First-principles data

compound	space group	system	functional	remark	result
lithium manganese(III) oxide	Fddd	neutral O monovacancy (V$_{O}$), 32-atom cell, from the pure elements	HSE06 hybrid DFT	doubtful: it includes the strain energy of another functional's geometry	E$_{form}$ 3.93 eV
SrCuP	P$\bar{6}$m2	-	r2SCAN+SOC	-	near-Fermi-level density of states (DOS, window half-width ≈ 0.4 eV) 0.207 states/eV per atom
In$_{7}$GaP$_{6}$As$_{2}$	P3m1	Pb replacing In (Pb$_{In}$) (site 7 of 7), 1 in 21	DFT (PBEsol)	doubtful	substitution energy 1.25 eV
In$_{2}$Ga$_{4}$N$_{5}$As	P3	neutral Ga monovacancy (V$_{Ga}$) (4-fold site), 36-atom cell, from the pure elements	r2SCAN meta-GGA	-	E$_{form}$ 7.42 eV